Simulation summary

At the transition-state theory on r2SCAN+rVV10 (no better than guessing on published processes) level, the initial uptake of bis(cyclopentadienyl)ruthenium after the inhibitor butanethiol (100 Pa; a layer with a one-molecule gap in each cell wherever it stays) on bare TiN(100) substrate compared with an amorphous Si3N4 substrate exposing 4.3 NH2 and 4.3 NH sites per nm² (P_prec = 10 Pa) (remark: this method missed its lab check on sticking probabilities; first steps on ideal surfaces, not a film's selectivity; one patch of a glass that a learned potential made; the limits are for a further step that takes 1 s or no time; the slab has a lower form; this approach missed its lab check on selectivity; uptake on TiN(100) may be too low) shows a lower limit of log10(uptake rate on TiN(100) / uptake rate on Si3N4) at 150 °C of -19.0, a lower limit of log10(uptake rate on TiN(100) / uptake rate on Si3N4) at 250 °C of -16.4, a lower limit of log10(uptake rate on TiN(100) / uptake rate on Si3N4) at 350 °C of -13.6, an upper estimate of the log10 relative uptake rate, TiN (100) versus Si3N4, at 150 °C of -16.3, an upper estimate of the log10 relative uptake rate, TiN (100) versus Si3N4, at 250 °C of -13.0 and an upper estimate of the log10 relative uptake rate, TiN (100) versus Si3N4, at 350 °C of -10.8.